[PBEsol ΔSCF on r2SCAN geometries] α-Al2O3 in R-3c, Si on Al's site, charge -1, atom: Al with 6 O at 1.99 to 2.05 Å and 1 Si at 2.35 Å, 2.3 Å from the defect (remark: such values missed their lab check, which had only other elements): ΔE_B(Al 2p) relative to the perfect crystal = -0.71 eV